| Compound | Space group | System | Theory | min. optical phonon freq. at Γ (imag. as negative) [cm-1] |
|---|---|---|---|---|
| Ta2Al | P-62m | - | PET-MAD-S 1.6 (machine-learned potential) | 61.33 |
| monoclinic Mg$_4$Zn$_2$S$_4$TeSe | Cm | strained +1.5% in shear between [001] and [010] | HSE06 | 63.25 |
| orthorhombic Al$_4$Sb$_3$Se | Pmm2 | - | HSE06 | -41.37 |
| YbCo2 | Fd-3m | - | SevenNet-0 (machine-learned potential) | -66.99 |